compound & space group & system & functional & remark & result \\
\hline
tetragonal ZrNbPd12Sb2 & I4/mmm & - & r2SCAN & - & electronic DOS in a window of about ±0.4 eV centered on the Fermi energy 0.462 states/eV per atom; excess enthalpy over a mechanical mixture of P4/mmm ZrPd6Sb and P4/mmm NbPd6Sb -1.348 meV per atom \\
monoclinic Ca2Hf3O8(100) surface & C2/m & 10.5 Å thick film & LDA & - & calculated band gap E_g 3.6 eV \\
triclinic AsNbO4 & P-1 & neutral interstitial copper, simulation box of 36 atoms & rVV10 & - & total spin moment per cell 0.962 μB; maximum spin magnetic moment on a single atom 0.147 μB \\
cubic HfZrRuRh(110) surface & F-43m & 4.6 Å thick film & HSE06 & doubtful: it includes the strain energy of another functional's geometry & surface energy per unit area 1.8 J m-2 \\
rhombohedral Ta3W2Mo3 & R-3m & - & PBEsol & - & electronic DOS in a window of about ±0.4 eV centered on the Fermi energy 0.543 states/eV per atom \\
monoclinic Sr2Bi3 & C2/m & silver at the bismuth position (9-fold site), 1 out of 15 & r2SCAN & - & electronic DOS in a window of about ±0.4 eV centered on the Fermi energy 0.264 states/eV per atom \\
trigonal CdZn2S2Te(11-20) surface & P3m1 & 8.1 Å thick film & r2SCAN & - & electron affinity (EA) 3.7 eV \\
tetragonal ordered Ta0.375Nb0.625(110) surface & P4/mmm & 6.9 Å thick film & HSE06 & doubtful: it includes the strain energy of another functional's geometry & surface energy per unit area 2.4 J m-2 \\
tetragonal CaAu2GaGe(100) surface & P4/nmm & 8.6 Å thick film & v2-sregTM & - & work function 3.9 eV \\
Na4MoN2O2 & P-1 & neutral Mo vacancy, 36-atom cell, from the pure elements & mBEEF & doubtful: it includes the strain energy of another functional's geometry & energy of formation 6.4 eV \\
orthorhombic Ru6GeSi5 & Pmmm & cobalt at the ruthenium position (14-fold site), 1 out of 12 & r2SCAN & - & electronic DOS in a window of about ±0.4 eV centered on the Fermi energy 0.267 states/eV per atom \\
monoclinic GaAlSSe2 & Cc & - & r2SCAN & - & bulk modulus B 35 GPa \\
Y3Si & - & film, in (010) orientation,, roughly 14 Å in thickness, outermost Y sites occupied by Sc & r2SCAN & - & calculated band gap E_g 0.0 eV \\
CdCN2 & R-3m & Ir substituting for Cd, 1 in 8 & BEEF-vdW & doubtful & total spin moment per cell 0.483 μB; maximum spin magnetic moment on a single atom 0.142 μB \\
trigonal LaPtSbO6 & P312 & neutral antimony vacancy, simulation box of 54 atoms & HSE06 & - & calculated widest gap in the density of states around E_F 2.298 eV; calculated energy gap between occupied and unoccupied states 0.371 eV; total spin moment per cell 1 μB; maximum spin magnetic moment on a single atom 0.153 μB \\
rhombohedral SrAuAl4Ge2 & R-3m & neutral gold-on-germanium antisite, vs. pure elements, 32 atoms/cell & r2SCAN & - & energy of formation 0.2 eV \\
hexagonal AlB2 & P6/mmm & gallium at the boron position, 1 out of 48 & PBEsol & - & electronic DOS in a window of about ±0.4 eV centered on the Fermi energy 0.127 states/eV per atom \\
triclinic Bi3SbS2Te4 & P1 & - & HISS & - & calculated widest gap in the density of states around E_F 0.818 eV; calculated energy gap between occupied and unoccupied states 0.818 eV \\
Bi2AlGaO6 & Pcc2 & - & r2SCAN & - & theoretical density 7.422 g/cm³; average nearest-neighbor distance ⟨d_NN⟩ 1.880 Å; a-axis length 5.104 Å; unit cell dimension b 5.392 Å; cell parameter along the c axis 9.930 Å; mean Ga–neighbor distance (4 nearest neighbors) 1.859 Å \\
Mg4PdZn2 & - & film, in (0001) orientation,, approximately 7 Å thick, indexed in the ordered unit cell, with Li on the outermost Mg sites & HSE06 & - & work function 3.2 eV \\
triclinic NbSe2Cl2 & P-1 & 2D form, layer count 1 & r²SCAN+D3(BJ) & - & calculated band gap E_g 1.4 eV \\
tetragonal Ga2Al(001) surface & P4/mmm & 18.4 Å thick film & PBEsol & - & electronic DOS in a window of about ±0.2 eV centered on the Fermi energy 0.364 states/eV per atom \\
tetragonal Zr4CrZn3(110) surface & P4/mmm & 11.6 Å thick film & PBEsol & - & average nearest-neighbor distance ⟨d_NN⟩ 2.763 Å; film thickness t from the outermost nuclear positions 9.630 Å; min. internuclear distance 2.656 Å \\
monoclinic NbW3S3Se5 & Pm & nitrogen at the sulfur position (site 2 of 3), 1 out of 6 & HSE06 & - & electronic DOS in a window of about ±0.4 eV centered on the Fermi energy 0.212 states/eV per atom \\